First-principles data

Compound, Symmetry, Case, Method, Result
Mn4 N3, I4/mmm, -, r2SCAN+DMFT at 600 K, resistivity's change with a tenth of the assumed scattering rate 2 %; paramagnet's electronic thermal conductivity at 600 K by DMFT 7.7 W/(m K); paramagnet's power factor at 600 K by DMFT 1.0 μW/(cm K²)
Fe3 Si2 Zr1, P6/mmm, "double counting: fixed, bands: r2scan, kelvin: 600", r2SCAN+DMFT at 600 K with a fixed double counting, resistivity's change with a tenth of the assumed scattering rate 34 %; paramagnet's electronic thermal conductivity at 600 K by DMFT 18.1 W/(m K)
Mn2 Ta3, I4/mmm, "j: 1.5, double counting: fixed, bands: r2scan, kelvin: 600", r2SCAN+DMFT at 600 K with J = 1.5 eV and a fixed double counting, resistivity's change with a tenth of the assumed scattering rate 79 %
Co2 Lu2 Zn1, Cmmm, -, r2SCAN+DMFT at 600 K with a fixed double counting, resistivity's change with a tenth of the assumed scattering rate 82 %